Computed values

Formula; System; Theory; Remark; Result
Si(100)-(2×1):F with F–Si–Si–F dimers; F atom (bonded to Si of the surface) of reacted hexafluorobutadiene (split into C4F5 (on Si) and F (on Si)), coverage 0.85 per nm²; HSE06 ΔSCF on r²SCAN+rVV10 geometries; "its lab check passed, but had no case like this; other products may be lower"; F 1s BE (vs. E_vac of the adsorbate-free surface, one-point calibration to experiment) 692.29 eV
gas-phase abstraction Pt(CH3COCHCOCH3)2 + Cl → Pt(CH3C(O)CHC(CH2)O)(CH3COCHCOCH3) + HCl; acac: acetylacetonate; r²SCAN-D4//ωB97X-D3(BJ); the same calculation in ωB97M-V missed its lab check on transition metals' reaction enthalpies; enthalpy of reaction at 298 K -59.5 kJ mol⁻¹
Zn substituting for Al at the Σ5 (310)[001] symmetric tilt grain boundary in L12 Al3Sc; 1.89 solute atoms per nm²; r²SCAN + Landauer transport; "this method missed its lab check on pure metals' clean boundaries; may not be converged"; "Δγ_GB (specific resistance change from the clean GB) 0.060 fΩ m²; area-specific resistance 1.85 fΩ m²; mean electron reflection probability 51.7 %; G/A (Landauer) 0.2791 ×10¹⁵ S/m²"
pyridine adsorbed on GaN(10-10), with one NH2 on each top Ga and one H on each top N; coverage 1.01 per nm², intact; rev-vdW-DF2//r²SCAN+rVV10; not checked against measurements; adsorption energy (negative if bound) -0.43 eV